First-principles data

[r2SCAN+rVV10] one Ag atom adsorbed on Si(111) with each topmost Si atom capped by a single F (remark: may depend on the cell and k-mesh; an idealized termination): shortest distance to an F atom at the most stable adsorption site = 2.57 Å, Δz from the clean surface's topmost atom, at the most stable binding site = -0.01 Å, Bader charge at the lowest-energy site = 0.38 e, Hirshfeld spin moment (absolute value) of the adsorbed atom at its global-minimum adsorption site = 0.15 Bohr magnetons